Relaxed structures from a DFT study of Mo on Si's site at the Si core of the basal 90° Shockley partial in SiC (P63mc)

They can include metastable forms and reference structures, such as a clean host or a free molecule. Learned potentials proposed many of the starting structures, and made any amorphous part.

The defect in the dipole's cell (C448MoSi447), relaxed in r2SCAN:
896
Lattice="19.5304 -20.1947 -1.4829 17.7455 20.1947 1.5496 0 0 12.3107" pbc="T T T"
C 7.011 -2.979 -0.084
Si 5.333 -2.253 -0.101
C 19.099 -17.971 -0.022
Si 20.899 -17.346 -0.027
C 20.982 -15.452 -0.005
C 15.683 -15.425 -0.001
Si 17.46 -14.802 0.001
Si 22.775 -14.827 -0.001
C 17.497 -12.909 0.018
C 22.813 -12.922 0.023
Si 15.735 -12.276 0.02
Si 21.041 -12.287 0.022
Si 26.388 -12.315 0.045
C 10.429 -10.414 0.026
C 15.735 -10.397 0.035
C 21.051 -10.392 0.039
C 26.398 -10.398 0.049
Si 13.963 -9.778 0.036
Si 19.272 -9.76 0.041
Si 24.618 -9.749 0.046
C 8.648 -7.95 0.005
Si 10.42 -7.356 0.038
C 31.809 -5.315 0.037
Si 6.934 -4.852 -0.033
Si 28.175 -4.581 0.037
C 33.725 -2.807 0.009
C 28.166 -2.612 0.01
Si 31.952 -2.152 0.002
C 13.941 -7.9 0.051
C 19.25 -7.864 0.057
C 24.615 -7.833 0.058
C 29.972 -7.827 0.052
Si 15.697 -7.258 0.059
Si 21.023 -7.23 0.06
Si 26.398 -7.179 0.059
C 10.412 -5.507 0.061
C 15.645 -5.375 0.081
C 20.969 -5.339 0.077
C 26.382 -5.261 0.067
Si 12.139 -4.818 0.082
Si 17.393 -4.727 0.083
Si 22.739 -4.692 0.08
C 12.084 -2.933 0.128
C 17.279 -2.835 0.103
C 22.624 -2.799 0.101
Si 15.483 -2.219 0.117
Si 20.797 -2.186 0.101
Si 26.217 -2.064 0.09
C 15.257 -0.334 0.144
C 20.579 -0.303 0.118
Si 18.774 0.322 0.115
Si 24.07 0.363 0.148
Si 10.321 -2.407 0.155
C 25.832 -0.246 0.166
Si 13.429 0.278 0.193
C 9.897 -0.574 0.451
C 8.309 -0.558 1.101
C 4.436 -2.875 1.45
Si 7.89 -2.391 1.441
C 2.929 -0.318 1.419
C 29.457 -0.172 1.426
Si 4.758 0.292 1.369
C 4.937 2.183 1.433
Si 6.778 2.767 1.439
Si 18.243 -17.333 1.519
C 23.656 -15.472 1.533
C 18.326 -15.442 1.536
Si 14.833 -14.776 1.544
Si 20.109 -14.812 1.537
Si 7.766 -7.349 1.538
C 7.779 -5.494 1.521
Si 2.712 -2.214 1.456
Si 34.666 -2.186 1.54
Si 29.173 -2.07 1.534
C 34.876 -0.292 1.514
Si 36.681 0.333 1.515
Si 31.351 0.413 1.491
C 31.565 2.285 1.528
Si 33.353 2.883 1.533
Si 28.201 3.033 1.537
C 6.819 4.676 1.494
Si 10.429 10.437 1.543
C 15.799 12.309 1.533
C 21.099 12.284 1.534
Si 17.584 12.931 1.53
Si 22.871 12.888 1.535
Si 12.24 12.974 1.532
C 17.643 14.825 1.511
C 22.908 14.764 1.512
Si 14.095 15.486 1.511
Si 19.434 15.452 1.504
C 19.553 17.349 1.475
Si 17.809 17.995 1.48
C 14.856 -12.894 1.558
C 20.15 -12.914 1.557
C 25.487 -12.946 1.576
Si 13.091 -12.269 1.56
Si 18.382 -12.282 1.56
Si 23.712 -12.295 1.567
C 13.088 -10.404 1.571
C 18.388 -10.394 1.576
C 23.725 -10.39 1.581
Si 11.313 -9.805 1.568
Si 16.613 -9.764 1.578
Si 21.942 -9.755 1.581
Si 27.29 -9.748 1.591
C 11.302 -7.944 1.577
C 16.588 -7.875 1.595
C 21.928 -7.851 1.596
C 27.295 -7.821 1.596
Si 13.054 -7.297 1.592
Si 18.352 -7.242 1.599
Si 23.707 -7.209 1.599
Si 29.078 -7.174 1.589
C 13.019 -5.424 1.617
C 18.296 -5.355 1.618
C 23.667 -5.311 1.614
C 29.09 -5.239 1.58
Si 9.542 -4.917 1.601
Si 14.753 -4.752 1.624
Si 20.056 -4.713 1.62
Si 30.916 -4.658 1.571
Si 25.448 -4.643 1.615
C 19.937 -2.821 1.637
C 25.361 -2.747 1.639
C 30.984 -2.745 1.55
Si 18.129 -2.202 1.643
Si 23.5 -2.154 1.64
C 10.51 2.085 1.647
C 15.94 2.201 1.642
C 21.255 2.23 1.627
C 26.415 2.492 1.585
Si 12.305 2.768 1.643
Si 17.703 2.836 1.629
Si 22.994 2.875 1.62
C 12.237 4.671 1.601
C 17.615 4.726 1.602
C 22.923 4.761 1.598
C 28.186 4.874 1.557
Si 8.626 5.286 1.56
Si 14.021 5.33 1.598
Si 19.38 5.364 1.597
Si 24.664 5.432 1.587
Si 29.953 5.457 1.553
C 8.635 7.218 1.554
C 13.992 7.239 1.575
C 19.339 7.258 1.577
C 24.643 7.303 1.575
C 29.956 7.322 1.567
Si 12.204 7.863 1.568
Si 17.558 7.879 1.574
Si 22.868 7.895 1.574
Si 28.179 7.923 1.568
C 12.206 9.777 1.55
C 17.55 9.771 1.555
C 22.856 9.767 1.56
Si 15.776 10.407 1.551
Si 21.088 10.397 1.554
Si 26.397 10.381 1.565
C 9.558 -3.087 1.665
C 14.652 -2.859 1.654
Si 12.868 -2.26 1.677
C 17.923 -0.317 1.656
C 23.239 -0.278 1.676
Si 16.11 0.308 1.673
Si 21.436 0.337 1.655
Mo 27.093 0.655 1.702
C 12.578 -0.377 1.759
Si 10.706 0.185 1.89
Si 7.492 0.207 2.748
C 5.619 -0.36 2.879
Si 6.934 -4.852 3.045
C 7.011 -2.979 2.993
Si 5.333 -2.253 2.976
C 32.223 -0.26 3.015
Si 2.072 0.321 2.967
Si 34.032 0.349 3.044
C 7.685 2.105 2.968
C 2.239 2.212 2.989
Si 4.055 2.826 2.98
Si 5.93 5.332 3.034
C 20.289 14.808 3.047
Si 22.07 15.422 3.042
Si 16.777 15.465 3.046
C 16.892 17.363 3.024
C 19.101 -17.97 3.055
Si 20.9 -17.346 3.05
C 20.982 -15.452 3.072
C 15.69 -15.424 3.078
Si 17.464 -14.8 3.079
Si 22.776 -14.827 3.076
C 17.499 -12.908 3.096
C 22.814 -12.922 3.101
Si 15.736 -12.275 3.099
Si 21.041 -12.286 3.1
Si 26.388 -12.315 3.122
C 10.428 -10.414 3.104
C 15.736 -10.396 3.113
C 21.052 -10.391 3.117
C 26.399 -10.398 3.127
Si 13.963 -9.778 3.114
Si 19.272 -9.759 3.118
Si 24.619 -9.748 3.124
C 8.648 -7.95 3.083
C 13.941 -7.9 3.129
C 19.251 -7.863 3.135
C 24.616 -7.832 3.136
C 29.973 -7.827 3.129
Si 10.42 -7.356 3.115
Si 15.697 -7.258 3.137
Si 21.023 -7.23 3.138
Si 26.399 -7.179 3.137
C 10.412 -5.507 3.139
C 26.386 -5.259 3.147
C 31.812 -5.318 3.109
Si 28.182 -4.585 3.123
C 33.733 -2.81 3.084
C 28.182 -2.615 3.107
Si 31.964 -2.152 3.078
Si 28.976 0.521 3.11
C 34.2 2.239 3.067
C 29 2.39 3.101
Si 9.545 2.692 3.138
Si 30.772 2.95 3.082
C 9.527 4.626 3.117
C 14.936 4.709 3.142
C 20.277 4.737 3.139
C 25.549 4.835 3.131
C 30.809 4.818 3.093
Si 11.32 5.296 3.13
Si 16.71 5.353 3.136
Si 22.032 5.381 3.133
Si 27.3 5.47 3.105
C 11.31 7.219 3.108
C 16.671 7.252 3.115
C 21.996 7.268 3.115
C 27.296 7.328 3.106
Si 9.53 7.864 3.093
Si 14.885 7.872 3.111
Si 20.22 7.883 3.113
Si 25.519 7.914 3.111
C 9.536 9.787 3.082
C 14.882 9.772 3.092
C 20.207 9.768 3.096
C 25.511 9.775 3.105
Si 13.104 10.415 3.087
Si 18.438 10.403 3.091
Si 23.737 10.387 3.096
C 13.126 12.327 3.072
C 18.457 12.3 3.071
C 23.739 12.26 3.079
Si 14.919 12.944 3.068
Si 20.234 12.918 3.069
C 14.974 14.842 3.051
C 15.645 -5.375 3.159
C 20.97 -5.339 3.154
Si 12.139 -4.818 3.16
Si 17.393 -4.727 3.16
Si 22.741 -4.691 3.157
C 12.084 -2.933 3.206
C 17.278 -2.835 3.18
C 22.628 -2.798 3.176
Si 10.32 -2.407 3.233
Si 15.483 -2.219 3.194
Si 20.801 -2.187 3.176
Si 26.244 -2.069 3.174
C 15.256 -0.334 3.22
C 20.589 -0.304 3.189
Si 18.779 0.322 3.19
Si 24.129 0.37 3.189
C 13.246 2.17 3.194
C 18.61 2.215 3.169
C 23.879 2.259 3.162
Si 15.021 2.817 3.176
Si 20.362 2.85 3.161
Si 25.571 2.97 3.172
C 25.955 -0.218 3.305
Si 13.429 0.278 3.27
C 9.897 -0.574 3.529
C 8.309 -0.558 4.178
Si 4.758 0.293 4.447
C 4.436 -2.875 4.527
Si 7.89 -2.391 4.519
Si 2.712 -2.214 4.533
C 2.929 -0.318 4.497
C 4.937 2.183 4.511
Si 6.777 2.767 4.517
C 18.005 19.891 4.535
Si 18.247 -17.332 4.599
C 23.656 -15.472 4.611
C 18.329 -15.441 4.615
Si 14.833 -14.775 4.62
Si 20.111 -14.812 4.616
C 14.857 -12.894 4.635
C 20.151 -12.913 4.635
Si 13.091 -12.27 4.637
Si 18.383 -12.282 4.638
Si 23.712 -12.295 4.645
C 13.088 -10.405 4.649
Si 11.313 -9.805 4.646
Si 7.766 -7.349 4.615
C 7.779 -5.494 4.598
C 31.014 -2.775 4.63
Si 34.669 -2.187 4.618
Si 29.227 -2.082 4.626
C 34.875 -0.291 4.59
C 29.733 -0.236 4.56
Si 36.682 0.333 4.592
Si 31.478 0.38 4.588
C 31.594 2.273 4.611
Si 33.367 2.885 4.614
C 6.819 4.676 4.572
C 28.178 4.875 4.637
Si 8.626 5.286 4.637
Si 29.947 5.455 4.636
C 8.636 7.218 4.631
C 29.954 7.323 4.646
Si 12.204 7.863 4.645
Si 28.179 7.924 4.647
C 12.206 9.777 4.628
C 17.55 9.771 4.633
C 22.856 9.768 4.637
Si 10.429 10.436 4.62
Si 15.776 10.406 4.628
Si 21.088 10.397 4.631
Si 26.397 10.382 4.643
C 15.799 12.309 4.61
C 21.099 12.284 4.612
Si 17.584 12.931 4.607
Si 22.871 12.888 4.612
Si 12.241 12.972 4.607
C 17.643 14.824 4.588
C 22.908 14.764 4.59
Si 14.098 15.484 4.588
Si 19.434 15.452 4.581
C 19.553 17.349 4.552
Si 17.81 17.995 4.557
C 25.487 -12.946 4.654
C 18.388 -10.394 4.654
C 23.725 -10.39 4.659
Si 16.613 -9.764 4.656
Si 21.942 -9.754 4.659
Si 27.291 -9.749 4.669
C 11.302 -7.944 4.655
C 16.588 -7.875 4.673
C 21.929 -7.851 4.674
C 27.296 -7.821 4.674
Si 13.054 -7.297 4.67
Si 18.352 -7.242 4.676
Si 23.708 -7.209 4.677
Si 29.08 -7.175 4.669
C 13.019 -5.424 4.695
C 18.296 -5.355 4.695
C 23.669 -5.31 4.691
C 29.097 -5.242 4.661
Si 9.542 -4.917 4.679
Si 14.753 -4.752 4.702
Si 20.055 -4.713 4.696
Si 30.93 -4.671 4.651
Si 25.449 -4.643 4.693
C 9.557 -3.087 4.743
C 14.652 -2.859 4.731
C 19.936 -2.821 4.712
C 25.363 -2.743 4.717
Si 18.128 -2.202 4.718
Si 23.502 -2.153 4.713
C 17.923 -0.317 4.728
C 23.27 -0.272 4.735
Si 16.109 0.308 4.748
Si 21.447 0.338 4.721
C 10.51 2.085 4.724
C 15.939 2.201 4.718
C 21.256 2.229 4.702
C 26.435 2.389 4.707
Si 12.305 2.768 4.721
Si 17.703 2.836 4.704
Si 22.994 2.872 4.699
Si 28.159 3.031 4.65
C 12.237 4.672 4.678
C 17.615 4.726 4.679
C 22.923 4.76 4.674
Si 14.021 5.33 4.676
Si 19.38 5.364 4.673
Si 24.663 5.433 4.668
C 13.992 7.239 4.653
C 19.339 7.258 4.654
C 24.643 7.303 4.652
Si 17.558 7.879 4.651
Si 22.868 7.895 4.651
Si 12.868 -2.26 4.754
C 12.578 -0.377 4.836
Si 26.662 0.529 4.893
Si 10.706 0.185 4.967
Si 7.492 0.207 5.826
C 5.618 -0.36 5.957
Si 2.071 0.321 6.045
Si 28.844 0.546 5.976
C 7.684 2.105 6.046
C 19.104 -17.97 6.136
Si 20.901 -17.345 6.129
Si 6.934 -4.852 6.123
C 7.011 -2.979 6.071
Si 5.332 -2.253 6.054
C 32.273 -0.27 6.126
Si 34.055 0.347 6.14
C 2.239 2.213 6.067
C 34.21 2.239 6.15
Si 4.055 2.826 6.058
Si 5.93 5.332 6.112
C 13.126 12.328 6.149
C 18.457 12.299 6.149
Si 14.919 12.943 6.146
Si 20.233 12.919 6.147
C 14.975 14.84 6.129
C 20.288 14.808 6.125
Si 22.07 15.422 6.12
Si 16.778 15.464 6.124
C 16.895 17.363 6.101
C 20.983 -15.452 6.151
C 15.689 -15.425 6.155
Si 17.462 -14.801 6.157
Si 22.776 -14.827 6.154
C 17.499 -12.908 6.173
C 22.814 -12.922 6.178
Si 15.736 -12.275 6.176
Si 21.041 -12.286 6.178
Si 26.388 -12.315 6.2
C 10.428 -10.414 6.181
C 15.736 -10.396 6.191
C 21.052 -10.391 6.194
C 26.398 -10.398 6.205
Si 13.963 -9.778 6.192
Si 19.272 -9.759 6.196
Si 24.619 -9.748 6.202
C 8.648 -7.95 6.16
C 13.941 -7.9 6.207
C 19.25 -7.863 6.212
C 24.616 -7.832 6.213
C 29.974 -7.828 6.208
Si 10.42 -7.355 6.193
Si 15.697 -7.258 6.214
Si 21.023 -7.23 6.215
Si 26.399 -7.179 6.215
C 10.412 -5.507 6.216
C 15.645 -5.375 6.236
C 20.969 -5.338 6.231
C 26.385 -5.258 6.224
C 31.816 -5.322 6.192
Si 12.139 -4.818 6.238
Si 17.393 -4.727 6.238
Si 22.739 -4.691 6.232
Si 28.181 -4.581 6.198
C 22.624 -2.797 6.248
C 33.743 -2.817 6.165
C 28.177 -2.608 6.176
Si 20.797 -2.186 6.25
Si 31.978 -2.158 6.161
C 18.607 2.215 6.244
C 23.867 2.261 6.246
C 29.012 2.397 6.156
Si 9.545 2.692 6.215
Si 20.359 2.85 6.236
Si 30.77 2.945 6.155
Si 25.568 2.969 6.239
C 9.527 4.626 6.194
C 14.936 4.709 6.22
C 20.275 4.737 6.214
C 25.544 4.833 6.207
C 30.813 4.817 6.167
Si 11.321 5.296 6.208
Si 16.71 5.352 6.214
Si 22.03 5.382 6.209
Si 27.296 5.471 6.181
C 11.31 7.219 6.186
C 16.671 7.251 6.193
C 21.995 7.268 6.192
C 27.293 7.33 6.184
Si 9.53 7.864 6.171
Si 14.885 7.872 6.189
Si 20.219 7.883 6.19
Si 25.518 7.916 6.189
C 9.537 9.787 6.16
C 14.882 9.772 6.17
C 20.207 9.768 6.173
C 25.51 9.776 6.182
Si 13.104 10.415 6.164
Si 18.437 10.403 6.168
Si 23.737 10.388 6.174
C 23.739 12.261 6.156
C 12.084 -2.933 6.284
C 17.279 -2.835 6.257
Si 10.321 -2.407 6.31
Si 15.483 -2.219 6.271
Si 26.227 -2.071 6.263
C 15.257 -0.334 6.297
C 20.585 -0.303 6.255
Si 13.429 0.278 6.347
Si 18.776 0.322 6.26
Si 24.06 0.369 6.307
C 13.246 2.17 6.271
Si 15.021 2.817 6.253
C 25.859 -0.214 6.404
C 9.897 -0.574 6.606
C 8.309 -0.558 7.256
C 29.617 -0.193 7.546
Si 4.757 0.293 7.525
C 4.436 -2.875 7.605
Si 7.89 -2.391 7.597
Si 2.712 -2.214 7.612
C 2.928 -0.318 7.576
Si 31.41 0.383 7.634
C 4.937 2.183 7.589
Si 6.777 2.767 7.595
C 6.819 4.676 7.65
C 19.554 17.349 7.63
Si 17.81 17.995 7.635
C 18.004 19.891 7.613
Si 18.243 -17.333 7.676
C 23.656 -15.472 7.689
C 18.327 -15.442 7.692
Si 14.83 -14.778 7.696
Si 20.109 -14.812 7.693
C 14.855 -12.895 7.712
C 20.15 -12.914 7.713
C 25.487 -12.946 7.732
Si 13.09 -12.271 7.713
Si 18.382 -12.283 7.715
Si 23.712 -12.295 7.722
C 13.087 -10.405 7.727
C 18.388 -10.394 7.732
C 23.724 -10.39 7.736
Si 11.313 -9.805 7.723
Si 16.613 -9.764 7.733
Si 21.942 -9.755 7.737
Si 27.291 -9.749 7.747
C 11.302 -7.944 7.732
Si 7.766 -7.349 7.693
Si 13.054 -7.297 7.748
Si 29.079 -7.174 7.746
C 7.779 -5.494 7.676
C 29.093 -5.239 7.737
Si 30.924 -4.663 7.728
C 31 -2.761 7.705
Si 34.673 -2.188 7.699
Si 29.207 -2.052 7.685
C 34.889 -0.294 7.68
Si 36.687 0.332 7.676
C 31.588 2.273 7.683
Si 33.361 2.881 7.689
Si 28.162 3.02 7.705
C 28.177 4.869 7.709
Si 8.626 5.286 7.715
Si 24.659 5.435 7.741
Si 29.946 5.451 7.709
C 8.636 7.218 7.709
C 13.992 7.238 7.731
C 19.339 7.258 7.731
C 24.641 7.305 7.728
C 29.953 7.32 7.722
Si 12.204 7.863 7.723
Si 17.558 7.879 7.729
Si 22.867 7.896 7.728
Si 28.178 7.924 7.724
C 12.207 9.776 7.706
C 17.55 9.771 7.71
C 22.855 9.768 7.715
Si 10.429 10.436 7.699
Si 15.776 10.406 7.706
Si 21.087 10.398 7.709
Si 26.397 10.383 7.72
C 15.799 12.309 7.688
C 21.099 12.284 7.689
Si 17.584 12.931 7.685
Si 22.87 12.888 7.69
Si 12.242 12.97 7.688
C 17.644 14.824 7.666
C 22.908 14.765 7.667
Si 14.102 15.48 7.667
Si 19.434 15.452 7.659
C 16.588 -7.875 7.75
C 21.927 -7.851 7.752
C 27.296 -7.821 7.751
Si 18.352 -7.242 7.754
Si 23.706 -7.209 7.754
C 13.02 -5.424 7.773
C 18.296 -5.355 7.772
C 23.664 -5.311 7.768
Si 9.542 -4.917 7.756
Si 14.753 -4.751 7.78
Si 20.055 -4.712 7.774
Si 25.444 -4.647 7.77
C 9.557 -3.087 7.821
C 14.653 -2.859 7.809
C 19.936 -2.819 7.789
C 25.347 -2.75 7.791
Si 12.869 -2.26 7.832
Si 18.128 -2.201 7.795
Si 23.482 -2.155 7.793
C 17.924 -0.316 7.805
C 23.199 -0.28 7.82
Si 16.11 0.309 7.825
Si 21.412 0.337 7.801
C 10.51 2.085 7.802
C 15.939 2.201 7.796
C 21.244 2.23 7.779
C 26.428 2.392 7.777
Si 12.305 2.768 7.798
Si 17.702 2.836 7.782
Si 22.98 2.878 7.775
C 12.237 4.671 7.756
C 17.615 4.725 7.756
C 22.917 4.764 7.751
Si 14.021 5.33 7.753
Si 19.379 5.364 7.751
C 12.579 -0.377 7.914
Si 10.706 0.185 8.045
Si 26.604 0.542 7.992
Si 7.492 0.207 8.904
C 5.619 -0.36 9.034
Si 28.793 0.539 9.049
C 7.011 -2.979 9.149
Si 5.332 -2.253 9.132
Si 2.071 0.321 9.126
C 7.685 2.105 9.123
C 2.239 2.212 9.146
Si 4.054 2.826 9.137
C 19.098 -17.971 9.213
Si 20.898 -17.346 9.207
C 20.981 -15.452 9.228
C 15.686 -15.427 9.231
Si 17.46 -14.802 9.233
Si 22.775 -14.827 9.232
C 8.648 -7.95 9.238
Si 6.934 -4.852 9.2
C 33.735 -2.813 9.24
C 28.163 -2.601 9.246
Si 31.966 -2.155 9.234
C 32.232 -0.266 9.184
Si 34.031 0.348 9.208
C 34.203 2.238 9.226
C 29.003 2.391 9.223
Si 30.76 2.939 9.224
C 30.81 4.814 9.243
Si 5.929 5.332 9.19
Si 9.53 7.864 9.249
C 9.536 9.786 9.238
C 14.882 9.771 9.248
Si 13.105 10.414 9.243
Si 18.437 10.403 9.246
C 13.127 12.326 9.229
C 18.456 12.3 9.227
C 23.739 12.261 9.234
Si 14.92 12.942 9.225
Si 20.233 12.919 9.224
C 14.977 14.838 9.209
C 20.288 14.808 9.203
Si 22.069 15.423 9.198
Si 16.779 15.464 9.202
C 16.897 17.361 9.181
C 17.498 -12.909 9.251
C 22.813 -12.922 9.256
Si 15.735 -12.276 9.253
Si 21.041 -12.287 9.255
Si 26.388 -12.315 9.278
C 10.428 -10.415 9.259
C 15.735 -10.397 9.269
C 21.051 -10.392 9.272
C 26.398 -10.398 9.282
Si 13.963 -9.778 9.269
Si 19.272 -9.76 9.274
Si 24.618 -9.748 9.279
C 13.941 -7.9 9.284
C 19.25 -7.864 9.29
C 24.615 -7.832 9.291
C 29.973 -7.828 9.285
Si 10.42 -7.356 9.271
Si 15.697 -7.258 9.292
Si 21.022 -7.23 9.293
Si 26.398 -7.18 9.292
C 10.412 -5.507 9.294
C 15.645 -5.375 9.314
C 20.968 -5.339 9.309
C 26.382 -5.261 9.3
C 31.813 -5.32 9.268
Si 12.139 -4.818 9.315
Si 17.394 -4.726 9.316
Si 22.737 -4.692 9.312
Si 28.174 -4.577 9.272
C 17.28 -2.834 9.335
C 22.619 -2.799 9.331
Si 15.484 -2.218 9.349
Si 20.793 -2.185 9.331
Si 26.203 -2.072 9.334
C 20.572 -0.302 9.344
Si 18.77 0.322 9.344
C 13.246 2.17 9.349
C 18.603 2.215 9.324
C 23.852 2.263 9.315
Si 9.545 2.692 9.293
Si 15.021 2.817 9.331
Si 20.355 2.85 9.317
Si 25.553 2.976 9.303
C 9.528 4.626 9.272
C 14.936 4.709 9.298
C 20.274 4.738 9.294
C 25.539 4.839 9.278
Si 11.321 5.295 9.285
Si 16.71 5.352 9.292
Si 22.028 5.383 9.287
Si 27.295 5.468 9.253
C 11.31 7.219 9.264
C 16.671 7.251 9.271
C 21.994 7.27 9.27
C 27.293 7.329 9.261
Si 14.885 7.871 9.267
Si 20.218 7.884 9.268
Si 25.517 7.917 9.264
C 20.206 9.768 9.251
C 25.51 9.777 9.259
Si 23.736 10.388 9.251
C 12.084 -2.933 9.362
Si 10.321 -2.407 9.388
C 15.258 -0.333 9.375
C 25.769 -0.227 9.43
Si 13.43 0.278 9.425
Si 24.01 0.368 9.372
C 9.897 -0.574 9.684
C 8.309 -0.558 10.334
C 29.627 -0.214 10.611
Si 4.759 0.292 10.603
C 4.436 -2.875 10.683
Si 7.89 -2.391 10.674
Si 2.713 -2.214 10.689
C 2.931 -0.318 10.653
Si 31.401 0.38 10.71
C 4.937 2.183 10.666
Si 6.778 2.767 10.672
C 6.819 4.676 10.727
C 17.644 14.824 10.745
C 22.908 14.764 10.745
Si 14.098 15.483 10.744
Si 19.434 15.452 10.738
C 19.553 17.349 10.709
Si 17.81 17.995 10.715
C 18.004 19.891 10.697
Si 18.239 -17.334 10.755
C 23.656 -15.472 10.767
C 18.324 -15.443 10.77
Si 14.829 -14.779 10.772
Si 20.108 -14.813 10.771
C 14.855 -12.896 10.789
C 20.149 -12.914 10.79
C 25.487 -12.946 10.809
Si 13.091 -12.27 10.789
Si 18.382 -12.283 10.793
Si 23.711 -12.296 10.8
C 13.087 -10.405 10.804
C 18.388 -10.395 10.809
C 23.724 -10.391 10.814
Si 11.313 -9.805 10.8
Si 16.613 -9.765 10.811
Si 21.941 -9.755 10.814
Si 27.29 -9.749 10.824
C 11.302 -7.944 10.81
C 16.588 -7.875 10.828
C 21.927 -7.852 10.829
C 27.295 -7.821 10.829
Si 7.766 -7.349 10.77
Si 13.054 -7.297 10.825
Si 18.352 -7.242 10.832
Si 23.705 -7.211 10.832
Si 29.078 -7.173 10.822
C 7.779 -5.494 10.754
C 23.663 -5.314 10.846
C 29.091 -5.239 10.811
Si 9.542 -4.917 10.834
Si 30.922 -4.664 10.803
Si 25.442 -4.649 10.846
C 30.996 -2.765 10.78
Si 34.663 -2.187 10.776
Si 29.2 -2.065 10.757
C 34.861 -0.291 10.757
Si 36.674 0.333 10.754
C 31.581 2.27 10.758
C 26.406 2.395 10.829
Si 33.355 2.88 10.764
Si 28.144 3.016 10.76
C 12.237 4.671 10.834
C 17.615 4.726 10.835
C 22.918 4.764 10.829
C 28.174 4.867 10.784
Si 8.627 5.286 10.793
Si 14.021 5.33 10.831
Si 19.38 5.364 10.83
Si 24.657 5.442 10.813
Si 29.943 5.45 10.782
C 8.636 7.218 10.787
C 13.992 7.239 10.808
C 19.339 7.258 10.81
C 24.64 7.31 10.805
C 29.952 7.319 10.799
Si 12.204 7.863 10.801
Si 17.558 7.879 10.807
Si 22.866 7.898 10.806
Si 28.178 7.923 10.8
C 12.206 9.777 10.784
C 17.55 9.771 10.788
C 22.855 9.769 10.793
Si 10.429 10.436 10.776
Si 15.776 10.406 10.784
Si 21.087 10.398 10.787
Si 26.396 10.382 10.798
C 15.799 12.309 10.767
C 21.099 12.285 10.767
Si 17.584 12.931 10.763
Si 22.871 12.888 10.768
Si 12.241 12.972 10.764
C 13.02 -5.424 10.85
C 18.296 -5.355 10.851
Si 14.753 -4.751 10.857
Si 20.055 -4.712 10.853
C 9.558 -3.087 10.898
C 14.653 -2.859 10.887
C 19.936 -2.82 10.87
C 25.343 -2.758 10.866
Si 12.869 -2.26 10.91
Si 18.128 -2.201 10.875
Si 23.485 -2.152 10.874
C 17.922 -0.316 10.888
C 23.203 -0.275 10.912
Si 16.109 0.309 10.905
Si 21.415 0.337 10.889
C 10.511 2.085 10.88
C 15.939 2.202 10.875
C 21.243 2.23 10.859
Si 12.305 2.768 10.876
Si 17.702 2.836 10.862
Si 22.98 2.877 10.853
C 12.579 -0.377 10.991
Si 26.575 0.522 10.976
Si 10.707 0.185 11.123
Si 7.492 0.207 11.981
Si 28.754 0.527 12.047
C 5.619 -0.36 12.112
Si 2.071 0.321 12.201
C 7.685 2.105 12.201
C 2.239 2.212 12.223
Si 4.054 2.826 12.214
C 32.19 -0.259 12.283
Si 34.014 0.35 12.296
C 34.194 2.238 12.305
C 28.992 2.382 12.282
Si 30.756 2.94 12.293
Si 25.549 2.993 12.339
C 9.528 4.626 12.35
C 30.805 4.813 12.319
C 25.54 4.851 12.35
Si 5.929 5.332 12.268
Si 27.298 5.467 12.328
C 11.31 7.219 12.341
C 16.671 7.252 12.349
C 21.996 7.269 12.349
C 27.296 7.327 12.339
Si 9.53 7.864 12.326
Si 14.885 7.872 12.344
Si 20.219 7.883 12.346
Si 25.518 7.914 12.343
C 9.536 9.787 12.315
C 14.882 9.772 12.326
C 20.207 9.768 12.329
C 25.511 9.774 12.338
Si 13.104 10.415 12.32
Si 18.438 10.403 12.324
Si 23.737 10.387 12.329
C 13.126 12.328 12.306
C 18.457 12.299 12.305
C 23.739 12.26 12.312
Si 14.919 12.944 12.303
Si 20.234 12.919 12.302
C 14.974 14.841 12.287
C 20.289 14.808 12.281
Si 22.07 15.422 12.276
Si 16.776 15.465 12.28
C 16.891 17.364 12.259
C 13.246 2.17 12.427
C 18.606 2.215 12.404
C 23.863 2.261 12.394
Si 9.545 2.692 12.371
Si 15.021 2.817 12.409
Si 20.359 2.85 12.397
C 14.936 4.709 12.376
C 20.276 4.738 12.373
Si 11.32 5.295 12.363
Si 16.71 5.352 12.37
Si 22.031 5.382 12.366
C 18.003 19.891 13.769
